{"formula": "Mg5InGa2", "sg": "Imm2, no. 44", "xc": "r²SCAN", "shortest Ga–Ga bond length [Å]": 2.73, "minimum magnesium–indium bond distance d_min [Å]": 2.95}
{"formula": "Yb4Rh7Sb6", "sg": "Im-3m", "xc": "r²SCAN", "minimum rhodium–antimony bond distance d_min [Å]": 2.69, "minimum ytterbium–rhodium bond distance d_min [Å]": 3.08}
{"formula": "Tl2VF4", "sg": "I4/mmm", "xc": "r2SCAN+U", "minimum vanadium–fluorine bond distance d_min [Å]": 2.07, "minimum thallium–fluorine bond distance d_min [Å]": 2.80}
{"formula": "K2CaMgBr6", "sg": "P21/c, no. 14", "xc": "r2SCAN+rVV10", "minimum magnesium–bromine bond distance d_min [Å]": 2.66, "minimum calcium–bromine bond distance d_min [Å]": 2.86, "minimum potassium–bromine bond distance d_min [Å]": 3.25}
{"formula": "SrYSn6", "sg": "P4/mmm, no. 123", "xc": "r²SCAN", "shortest Sn–Sn bond length [Å]": 3.31, "minimum yttrium–tin bond distance d_min [Å]": 3.31, "minimum strontium–tin bond distance d_min [Å]": 3.39}
{"formula": "MnTeS", "sg": "P3m1, no. 156", "xc": "r2SCAN+rVV10", "minimum manganese–sulfur bond distance d_min [Å]": 2.38, "minimum manganese–tellurium bond distance d_min [Å]": 2.69}
{"formula": "Ti2RuAl", "sg": "P4/mmm, no. 123", "xc": "r²SCAN", "minimum titanium–ruthenium bond distance d_min [Å]": 2.66, "minimum titanium–aluminum bond distance d_min [Å]": 2.74}
{"formula": "NbV4Cr5", "sg": "P4/mmm, no. 123", "xc": "r²SCAN", "minimum vanadium–chromium bond distance d_min [Å]": 2.55, "minimum niobium–chromium bond distance d_min [Å]": 2.67}
{"formula": "Sr3CdBr6Cl2", "sg": "C2/m, no. 12", "xc": "r2SCAN+rVV10", "minimum cadmium–bromine bond distance d_min [Å]": 2.77, "minimum strontium–chlorine bond distance d_min [Å]": 2.88}
{"formula": "Yb2Cu2Al", "sg": "Immm, no. 71", "xc": "r²SCAN", "shortest Cu–Cu bond length [Å]": 2.53, "minimum copper–aluminum bond distance d_min [Å]": 2.56, "minimum ytterbium–copper bond distance d_min [Å]": 2.95}
{"formula": "ScHfNi2", "sg": "Fm-3m, no. 225", "xc": "r²SCAN", "minimum hafnium–nickel bond distance d_min [Å]": 2.73, "minimum scandium–nickel bond distance d_min [Å]": 2.73}
{"formula": "RbAgHfTe3", "sg": "P21/m, no. 11", "xc": "r2SCAN+rVV10", "minimum silver–tellurium bond distance d_min [Å]": 2.78, "minimum hafnium–tellurium bond distance d_min [Å]": 2.82, "minimum rubidium–tellurium bond distance d_min [Å]": 3.60}